Calculated properties

[r²SCAN] TiCaNa2O4 in I-42m, tetragonal: EFG tensor eigenvalue Vzz for O = 0.71 ×10²¹ V/m², η of the EFG at O = 0.04, magnitude of the O quadrupole coupling constant = 0.437 MHz, maximum oxygen nuclear quadrupole resonance (NQR) frequency = 0.131 MHz
[r²SCAN+rVV10] BiZnBa2Sb in P2_1/m, monoclinic: EFG tensor eigenvalue Vzz for Zn = -3.18 ×10²¹ V/m², η of the EFG at Zn = 0.05, magnitude of the Zn quadrupole coupling constant = 9.38 MHz, maximum zinc nuclear quadrupole resonance (NQR) frequency = 2.81 MHz, EFG tensor eigenvalue Vzz for Bi = -28.9 ×10²¹ V/m², η of the EFG at Bi = 0.95